the gas-phase dissociative ionization e⁻ + GaMeI → GaMe⁺ + I + 2 e⁻ was studied in r2SCAN-D4//ωB97X-D3(BJ) (remark: not checked against measurements), where its thermochemical threshold energy at 0 K equals 9.69 eV.
the gas-phase dissociative ionization e⁻ + AsHMe2 → AsMe2⁺ + H + 2 e⁻ was studied in B2GP-PLYP-D3(BJ)//ωB97X-D3(BJ) (remark: not checked against measurements), where its thermochemical threshold energy at 0 K equals 10.80 eV.
the gas-phase dissociative ionization e⁻ + Y(tBu)Cl2 → YCl2⁺ + tBu + 2 e⁻ was studied in B2GP-PLYP-D3(BJ)//ωB97X-D3(BJ) (remark: not checked against measurements), where its thermochemical threshold energy at 0 K equals 9.11 eV.
Within B2GP-PLYP-D3(BJ)//ωB97X-D3(BJ), dissociative ionization of gaseous NiCl by electron impact to form Ni⁺ + Cl + 2 e⁻ (remark: not checked against measurements; the double hybrid and the other functionals disagree; spin-contaminated; an electronic state is unsure) is found to have a thermochemical threshold energy at 0 K of 10.47 eV.